- orthorhombic gallium scandium nitride (Ga₅ScN₆) in Pmm2, #25: DFT (PBEsol) incompressibility 178 GPa
- tetragonal Fe₃ZnCd₂ intermetallic in P4/mmm, #123: SevenNet-l3i5 (machine-learned potential) incompressibility 120 GPa
- V5CrFe4 in P4/mmm: rVV10 (remark: doubtful) incompressibility 215 GPa
- tetragonal Ag₁₂Bi₃Sn intermetallic in P4/mmm, #123: DFT (r2SCAN) incompressibility 83 GPa
- monoclinic SnCd₂GeP₂Sb₂ in C2, #5: DFT (PBEsol) incompressibility 54 GPa
- tetragonal BaNiPb₃ intermetallic in I4mm, #107, using the BaPdPb₃ cell parameters: DFT (r2SCAN) incompressibility 37 GPa
- In4Ga2P3As3 in P3m1: PET-OMAD-S (machine-learned potential) incompressibility 61 GPa
- triclinic C₁₆H₄F₆P₂S₂ in P1̄, #2: rVV10 (remark: doubtful: the cell isn't fully relaxed) incompressibility 17 GPa
- orthorhombic scandium aluminum antimonide (Sc₂AlSb) in Cmcm, #63, using the Sc₂SnSb cell parameters: MACE-MPA-0 (machine-learned potential) incompressibility 52 GPa
- tetragonal niobium ruthenium nitride (NbRuN) in P4/nmm, #129: hybrid DFT (HSE06) incompressibility 316 GPa
- rhombohedral Ga₄In₃PAs₆ in R3m, #160: PET-OMat-S (machine-learned potential) incompressibility 54 GPa
- trigonal Rb₂Sn₂PBi in P3m1, #156: SevenNet-l3i5 (machine-learned potential) incompressibility 16 GPa
- hexagonal AlRbSbH in P6₃mc, #186: PET-OMAD-S (machine-learned potential) incompressibility 27 GPa
- orthorhombic NbV₂Sn intermetallic in Ama2, #40: PET-MAD-S 1.6 (machine-learned potential) incompressibility 147 GPa
- trigonal HgCd₃SSe₃ in P3m1, #156: DFT (PBEsol) incompressibility 54 GPa
- orthorhombic MoAu₅ intermetallic in Cmmm, #65, using the MoRh₅ cell parameters: DFT (r2SCAN) incompressibility 476 GPa
- tetragonal CuSiP₂ in I4̄2d, #122: PET-OMAD-S (machine-learned potential) incompressibility 100 GPa
- tetragonal Sc₂PdCu intermetallic in P4/mmm, #123: DFT (PBEsol) incompressibility 110 GPa
- hexagonal zirconium cobalt arsenide (Zr₂CoAs₂) in P6₃/mmc, #194: SevenNet-l3i5 (machine-learned potential) incompressibility 152 GPa
- tetragonal Bi₂OS₂ in P4/nmm, #129: MACE-MPA-0+D3(BJ) (machine-learned potential) incompressibility 75 GPa
- triclinic manganese zinc fluoride (MnZnF₄) in P1̄, #2: PET-OMat-S (machine-learned potential) (remark: not the ground state) incompressibility 82 GPa
- cubic Rb₃PoF in Pm3̄m, #221: PET-MAD-S 1.6 (machine-learned potential) incompressibility 19 GPa
- rhombohedral zinc chromium aluminum oxide (Zn₂CrAl₃O₈) in R3̄m, #166: PET-OMat-S (machine-learned potential) incompressibility 185 GPa
- tetragonal Ti₂Au₂AlGa intermetallic in P4̄m2, #115: DFT (r2SCAN) incompressibility 131 GPa